Simulation summary

Within HSE06, a (010) slab of intermetallic Sc4FeGa (~12 Å thick, indexed on the ordered crystal's axes, outermost Sc replaced by Ti) is found to have a calculated Eg of 0.00 eV.

Within r2SCAN, a neutral Zn vacancy (site 4 of 6) in Zn8SSe7 (P1) (32-atom cell) is found to have an average outward displacement of the defect's nearest neighbors of -0.087 Å and a largest atomic shift in the host crystal of 0.150 Å.

P_Ge (next to 2 Ge and 2 Sn) in orthorhombic ordered Sn1.5Ge2.5C (No. 44) (substitution level 1/25) was studied in PBEsol, where its electronic density of states near the Fermi level (within about 0.4 eV) equals 0.226 states/eV per atom.

Cu substituting for Ag in RhPtAg (P4/nmm) (25% Cu) was studied in PBEsol, where its electronic density of states near the Fermi level (within about 0.4 eV) equals 0.948 states/eV per atom.

Within r2SCAN+rVV10, Ir substituting for Co (next to 4 Al and 4 Co) in Co3Al (Fm-3m) (1 in 24) is found to have a substitutional energy of -0.37 eV.

A neutral As-on-Al antisite (site 3 of 5) in InAl7As8 (Pmm2) (32-atom cell, from the pure elements) was studied in MACE-MPA-0 (machine-learned potential), where its formation enthalpy equals 1.87 eV.

Within HSE12s, a (100) slab of intermetallic Ni2AuZn (~8 Å thick, indexed on the ordered crystal's axes, outermost Au replaced by Cu) is found to have a magnetic moment of 0.50 Bohr magnetons per atom.

NiCuAl2 (P4/mmm) was studied in r2SCAN, where its calculated Eg equals 0.00 eV.

orthorhombic ZrNb2C3 (zirconium niobium carbide) (No. 71) was studied in HSE06 (remark: doubtful: it includes the strain energy of another functional's geometry), where its E_f equals -0.81 eV atom⁻¹.

Within PET-OMat-S (machine-learned potential), the (11-20) surface of AgMnSe2 (R3m) (7.3 Å film) (remark: not the ground state) is found to have a surface energy γ of 0.24 J/m2.

Within r2SCAN, Cu_Ca (site 2 of 2) in monoclinic Ca2ScAgTe4 (calcium scandium silver telluride) (No. 10) (substitution level 1/8) is found to have a substitutional energy of 4.28 eV.

As_Se in orthorhombic Mo3VS6Se2 (No. 44) (substitution level 1/4) was studied in r2SCAN+D3(BJ), where its substitutional energy equals 1.65 eV.

Hf2Ge (I4/mcm) was studied in r2SCAN, where its E_f equals -0.72 eV atom⁻¹.

In2Ga2B4AsP7 (P1) was studied in PBEsol, where its energy relative to the composition-weighted average of InGaB2As4 and InGaB2P4 in their Cm forms equals -5.532 meV atom⁻¹.

Be_Mg in orthorhombic MgPt3O6 (magnesium platinum oxide) (No. 65) (substitution level 1/4) was studied in HSE06, where its substitutional energy equals 2.13 eV.

Within PET-OMAD-S (machine-learned potential), neutral V_In (next to 2 N) in orthorhombic In6NPSb4 (No. 25) (24-atom supercell, elemental reference states) is found to have a formation enthalpy of 2.11 eV.

Within HSE06, monoclinic Ba2SnTe3 (barium tin telluride) (No. 15) is found to have a unit-cell parameter a of 15.31 Å, a unit-cell edge length b of 6.954 Å, a cell length c of 9.663 Å, a mass per unit volume of 5.282 g/cm³, a mean distance to the closest neighbouring atom of 3.242 Å and a lattice parameter β (conventional cell) of 108.4 deg.

Ag_Si in tetragonal YSi2 (substitution level 1/20) was studied in rev-vdW-DF2, where its electronic density of states near the Fermi level (within about 0.4 eV) equals 0.408 states/eV per atom.

A (110)-oriented surface of orthorhombic CsFe2Se3 (cesium iron selenide) (No. 63) (film 22.1 angstroms in thickness) was studied in HSE06 (remark: doubtful), where its E_vac − EF equals 3.93 eV.

KSrCaBiO5 (Imm2) was studied in r2SCAN (remark: doubtful: the cell and its end members may not have kept one structure), where its energy relative to the composition-weighted average of KSr2BiO5 and KCa2BiO5 in their Immm forms equals 8.924 meV atom⁻¹.

Within HSE06, rhombohedral Ni3Se2 (R32) is found to have an electronic density of states near the Fermi level (within about 0.2 eV) of 0.329 states/eV per atom.

Within r2SCAN+SOC, HfZr3W4Ag4 (I4mm) is found to have an electronic density of states near the Fermi level (within about 0.4 eV) of 0.511 states/eV per atom.

Within r2SCAN, neutral V_Te in tetragonal Ni5InTe (nickel indium telluride) (No. 123) (28-site supercell) is found to have an average outward displacement of the defect's nearest neighbors of -0.110 Å and a largest atomic shift in the host crystal of 0.110 Å.

CaAg2SnS4 (I-42m) was studied in vdW-DF2, where its average electron effective mass equals 0.21 m_0.